Computed values

Calculations on Mn at the coherent Rh(111)/Ru(0001) interface (one solute atom per 0.75 nm², matched at 1:1 surface cells, rotated by 0°, Ru strained by -0.6% and -0.6%) with r2SCAN meta-GGA (remark: not checked against measurements; an idealized interface, with no sites tried inside the Ru; the host has moments that may be an artifact; the conductor would break within itself first) yield an impurity segregation energy at the cleaved Ru surface with respect to a substitutional site in the Rh bulk (negative values favour segregation) of 0.74 eV. Calculations on the gas-phase dissociative electron attachment e⁻ + AlH3(NMe3) → AlH3⁻ + NMe3 with B2GP-PLYP-D3(BJ)//ωB97X-D3(BJ) (remark: not checked against measurements) yield a minimum energy thermochemically required for the reaction at 0 K of 1.11 eV. With r2SCAN meta-GGA, we obtain for Lu2Pd2Pb (space group No. 127) (r2SCAN structure) an average carrier speed at the Fermi level of 6.76 ×10⁵ m/s. Calculations on the dissociation of adsorbed MoHF5 into adsorbed MoF5 and H on Mo(110) with harmonic transition-state theory on r²SCAN+rVV10//rev-vdW-DF2 (remark: the same calculation in rev-vdW-DF2 missed its lab check on barriers; the barrier may be too low, as DFT didn't follow the whole path) yield a lg(k_fwd/s⁻¹) at 200 °C of 7.0, a lg(k_fwd/s⁻¹) at 300 °C of 8.1, a lg(k_fwd/s⁻¹) at 400 °C of 8.9 and a log10(k_rev/s⁻¹) at 300 °C, per site at unit coverages of 0.2. With RPBE on PBEsol geometries, we obtain for Si on Ag's site at the 1/2⟨110⟩ edge dislocation in Ag (space group Fm-3m) (Burgers vector 1/2⟨110⟩, line along ⟨112⟩, glide plane (111), one defect per 9.9 Å of line) (remark: the same calculation in r2SCAN missed its lab check) a segregation energy to the dislocation, sign chosen so that positive means attraction of 0.24 eV. With r²SCAN-D4//PBE0-D3(BJ), we obtain for the gas-phase reaction ReCl2 → ReCl + Cl (remark: a ground state's spin is unsure) a bond strength as the dissociation enthalpy at T = 298 K of 488.3 kJ/mol. With ωB97M-V//ωB97X-D3(BJ), we obtain for gaseous SiH(iBu) (name: hydrido(isobutyl)silicon) (remark: not checked against measurements) an adiabatic electron affinity EA_ad of 0.70 eV. Calculations on the gas-phase dissociation ReMe → Re + CH3 with CCSD(T)//ωB97X-D3(BJ) (remark: not checked against measurements) yield a 0 K bond dissociation energy of 1.92 eV. Calculations on the reaction RhCl(PF3)2* + AlCl2* → Rh(PF3)2* + AlCl3* on the Al/Rh-terminated RhAl(110) surface with harmonic transition-state theory on optB88-vdW//rev-vdW-DF2 (remark: the same calculation in rev-vdW-DF2 missed its lab check on barriers) yield a log10(k_rev/s⁻¹) at 300 °C, per site at unit coverages of 7.1. With r2SCAN meta-GGA, we obtain for an In atom (bonded to 6 O; 3.60 Å from the defect) at an O vacancy holding one H (charge -1; as H on metal; the missing O was bonded to 1 In, 1 Ga and 1 Zn; nearest metals Ga at 1.8 Å, Zn at 2.0 Å, In at 2.5 Å, Zn at 3.0 Å and Zn at 3.3 Å) in a-InGaZnO (In:Ga:Zn = 2:1:2) (remark: not checked against measurements; a learned potential made the glass; it may ionize in a larger cell; metals trap two of the electrons, and in HSE06 such forms are almost never as stable as charge +1; includes a lasting rearrangement of the glass; without the cell's charged background, about 0.2 eV higher per unit of positive charge; with the core hole its sign may differ) an In 1s BE shift (initial state only) vs. mean In BE of the defect-free film of -0.15 eV and a defect-induced initial-state shift in the In 1s binding energy of the same atom of -0.06 eV. Calculations on the reaction Zn(CH3)2(g) → ZnCH3* + CH3* (dissociative adsorption; ZnCH3 goes to the As atom and CH3 to the Ga atom) at two bonded surface atoms (bare Ga and bare As) on unpassivated clean GaAs(110) surface (1.35 nm² cell) with r²SCAN+rVV10 yield a Zn-As internuclear distance across the new bond in the optimized product structure of 2.34 Å and a C-Ga internuclear distance across the new bond in the optimized product structure of 1.97 Å. Calculations on a 4-layer stack of H-MoTe2 in AbA BaB AbA BaB stacking (sites lettered from the bottom, anions in capitals) with r²SCAN+rVV10 (remark: not checked against measurements) yield a mean electrostatic potential at the atomic positions in layer 2 referenced to that in layer 1 (bottom layer counted first) of 6.6 mV, an areal density of electrons transferred upward from layer 1 to layer 2 of -0.12 ×10¹² cm⁻², a mean electrostatic potential at the atomic positions in layer 3 referenced to that in layer 2 (bottom layer counted first) of 0.0 mV, an areal density of electrons transferred upward from layer 2 to layer 3 of 0.00 ×10¹² cm⁻², a mean electrostatic potential at the atomic positions in layer 4 referenced to that in layer 3 (bottom layer counted first) of -6.6 mV and an areal density of electrons transferred upward from layer 3 to layer 4 of 0.12 ×10¹² cm⁻². Calculations on the reaction Ru(tmm)(CO)3 → Ru(tmm)(CO)2* + CO (Ru(tmm)(CO)3 = tricarbonyl(trimethylenemethane)ruthenium) at a full inhibitor layer of butyl(dimethylamino)dimethylsilane (bound by SiMe2(nBu)(NMe2) + H* → SiC6H15* + C2H7N; 0.7 per nm²) on methylated amorphous SiO2 (a model of SiOCH), with 2.8 Si-CH3 and 1.4 OH per nm² (1.45 nm² cell, gas at 10 Pa) with transition-state theory on optB88-vdW//r²SCAN+rVV10 (remark: not checked against measurements; one patch of a glass that a learned potential made; the slab may have a lower form; with estimated vibrations) yield an E_a,des of the gaseous product at 250 °C (Arrhenius) of 0.26 eV and a log10 of the rate coefficient for desorption of the gaseous product in s⁻¹ at 250 °C of 11.5. Calculations on the dissociation of adsorbed CH2CH2CHC into adsorbed CHCH2CHC and H on Ru(0001) with optB88-vdW//rev-vdW-DF2 (remark: the same calculation in rev-vdW-DF2 missed its lab check) yield a transition-state energy relative to the adsorbed reactant of 0.45 eV. Calculations on gaseous WCl5(OH)⁺ (doublet, cation of: pentachloro(hydroxo)tungsten) with ωB97X-D3(BJ) yield a charge on the W atom from Hirshfeld population analysis (HPA) of 0.66 e, a least positive Hirshfeld charge at a single Cl center of 0.00 e, a highest net charge on an individual chlorine atom from Hirshfeld population analysis of 0.08 e, a Hirshfeld (stockholder) charge of coordinated OH of 0.05 e, a Hirshfeld ρ_s(W) of 0.01 and a least positive Hirshfeld spin population of any chlorine atom of 0.00. Calculations on the gas-phase ion-pair formation e⁻ + InCl(OMe) → In(OMe)⁺ + Cl⁻ + e⁻ with ωB97M-V//ωB97X-D3(BJ) (remark: not checked against measurements) yield a minimum energy thermochemically required for the reaction at 0 K of 6.68 eV. With RPBE, we obtain for HI adsorbed on bare W(110) (coverage 0.88 per nm², reacted: split into I (on W) and H (on W), 1 I-H bond opened) (remark: the same calculation in r2SCAN+rVV10 missed its lab check; other products may be lower) a reactive adsorption energy relative to the gas-phase molecule (negative = exothermic) of -2.65 eV. With PBEsol ΔSCF on r²SCAN geometries, we obtain for a vacancy of O next to a vacancy of O in rutile GeO2 (space group P42/mnm) (charge +2, atom: Ge with 4 O at 1.86 to 1.90 Å, 1.9 Å from the defect) (remark: such values missed their lab check) a ΔBE(Ge 2p) vs. defect-free bulk of 0.41 eV. Calculations on a Zn atom (neighbours O at 1.98, 2.03 and 2.09 Å; H at 1.71 Å; nearest metal Zn at 3.02 Å; 1.71 Å from the defect) at an O vacancy holding one H (charge -1; as H on metal; the missing O was bonded to 1 In, 1 Ga and 1 Zn; nearest metals Zn at 1.8 Å, In at 2.4 Å, Ga at 2.8 Å, In at 2.9 Å and Zn at 3.0 Å) in reduced-density amorphous InGaZnO4 (ρ = 5.53 g cm⁻³) with r2SCAN meta-GGA (remark: such values missed their lab check; a learned potential made the glass; metals trap two of the electrons, and in HSE06 such forms are almost never as stable as charge +1; includes a lasting rearrangement of the glass) yield a C_Q(⁶⁷Zn) of 14.2 MHz and an EFG asymmetry parameter η of 0.82. With r²SCAN on r²SCAN+rVV10 geometries, we obtain for a Cl atom (in AlCl2; bonded to Al, and to Zn of the surface) of the adsorbed product of the step O-H* + AlCl3 → O-AlCl2* + HCl on hydroxylated w-ZnO(0001) with a bridging OH coverage of 5.6 nm⁻² (coverage 0.92 per nm²) (remark: the slab has an unscreened polarization field; the product may have lower forms) a ground-state Bader charge of Cl of -0.78 e, a Bader charge of Cl with the core hole (hole charge included) of -0.03 e and a Bader electron gain ΔN of the adsorbate in response to core ionization (overestimates the transferred charge) of 0.20. With PBEsol on HSE06 geometries, we obtain for interstitial B in zinc-blende SiGe (space group F-43m) (an ordered alloy, charge 0, spin 1/2, about Cs symmetry, nucleus: Si with 1 B at 1.96 Å and 3 Ge at 2.38 to 2.47 Å, 2.92 Å from the atom with the most spin) (remark: this charge is never the stable one; the isotropic part lacks core polarization) an A_iso(²⁹Si) of -58.7 MHz and a ²⁹Si anisotropic HFCC A_aniso (A∥ = A_iso + 2A_aniso) of -0.18 MHz. With r²SCAN + one-dimensional multiphonon theory with HSE06 coupling, we obtain for an O monovacancy in m-ZrO2 (on the O site with 4 Zr neighbours at a mean 2.21 Å, net spin 1 μB at charge +1 and 0 μB at charge 0, in a metastable form at charge +1) (remark: other routes probably dominate; near or past the s-wave limit, so it only shows fast capture; such values missed their lab check badly, and real capture can be far faster) a direct MPE electron capture cross section at room temperature (initial charge +1) of 2.6e-14 cm². Calculations on interstitial H (charge -1; 4.1 Å into the orthorhombic Hf0.5Zr0.5O2 from the interface; nearest its centre are H at 0.0 Å, Hf at 2.0 Å and O at 2.1 Å) in a stack of o-phase Hf0.5Zr0.5O2(100) on an amorphous SiO2 layer with PBEsol on HSE06 geometries (remark: atoms' shifts narrowly missed their lab check; one small model of the interface; the alloy is an ordered stand-in) yield an initial-state Hf 4f XPS shift produced by the defect at a single atomic site 2.0 Å from its center of -0.23 eV, an initial-state O 1s XPS shift produced by the defect at a single atomic site 2.1 Å from its center of -0.14 eV, an initial-state Zr 3d XPS shift produced by the defect at a single atomic site 2.1 Å from its center of 0.00 eV, an initial-state Zr 3d XPS shift produced by the defect at a single atomic site 2.2 Å from its center of -0.04 eV, a defect-induced O 1s XPS binding energy shift in the initial-state approximation for an atom located 2.3 Å from the center of the defect, ranked 3rd of the 3 types there in descending order of value of -0.20 eV and an initial-state O 1s binding-energy shift caused by the defect (mean over 2 atoms 2.3 Å from the defect's centre, the 2nd highest in value of 3 sorts there) of -0.08 eV. Calculations on the reaction Ti(N(CH3)2)2* → Ti(CH3NCH2)(N(CH3)2)* + H* on N/Ti-terminated TiN(100) with harmonic transition-state theory on optB88-vdW//rev-vdW-DF2 (remark: the same calculation in rev-vdW-DF2 missed its lab check on barriers; the barrier may be too low, as DFT didn't follow the whole path) yield a lg(k_fwd/s⁻¹) at 200 °C of 7.8, a lg(k_fwd/s⁻¹) at 300 °C of 8.8, a lg(k_fwd/s⁻¹) at 400 °C of 9.4 and a log10(k_rev/s⁻¹) at 300 °C, per site at unit coverages of 13.1.